Computed values

Compound & Space group & Case & Method & Remark & Slope of the migration barrier with tensile biaxial strain in the (001) plane (minimum over orientations) [meV/%] & Slope of the migration barrier with tensile biaxial strain in the (001) plane (maximum over orientations) [meV/%] & Slope of the migration barrier with tensile strain under uniaxial stress along [110] (minimum over orientations) [meV/%] & Slope of the migration barrier with tensile strain under uniaxial stress along [110] (maximum over orientations) [meV/%] \\
\hline
bixbyite In2O3 & Ia-3 & V migration by the interstitial mechanism, path: the lowest for long-range travel, charge +3 & r2SCAN & the supercell may bias an open shell's anisotropy; not checked against measurements & -218 & 46 & -121 & 92 \\
fluorite CaF$_2$ & - & diffusion of interstitial vanadium, path: the lowest for long-range travel, charge +2 & PBEsol & depends on the cell's size; the supercell may bias an open shell's anisotropy; not checked against measurements & -125 & -64 & -116 & 59 \\